Calculated properties

r²SCAN on r²SCAN+rVV10 geometries predicts that a surface Si atom (bonded to O and Si, and to 2 O of the adsorbate; 1.1 Å below the adsorbate-free surface's top heavy atom) beside reacted RuO4 (split into O2Ru (on Ge and Si), O (on Si) and O (on Ge and Si)) on (OH + H)/Si$_{0.5}$Ge$_{0.5}$(100) (Si–OH and Ge–H on each dimer, alternate sides of the row) (coverage 0.82 per nm²) (remark: one random arrangement of the alloy; other products may be lower) has a ground-state q$_{Bader}$(Si) of 2.17 e and a Bader atomic charge q(Si) in the core-hole final state, hole charge counted of 2.02 e.

r²SCAN on r²SCAN+rVV10 geometries gives a surface Si atom (bonded to O and 2 Si, and to C of the adsorbate; 1.4 Å below the adsorbate-free surface's top heavy atom) beside reacted C2H2 (inserted into a surface Si-Si bond) on (2×1)-reconstructed Si(100) surface with one Si–OH and one Si–H per dimer, all Si–OH on the same side of the row (coverage 0.85 per nm²) (remark: the surface is metastable, as it has a lower form; other products may be lower) a ground-state q$_{Bader}$(Si) of 1.55 e and a Bader atomic charge q(Si) in the core-hole final state, hole charge counted of 0.52 e.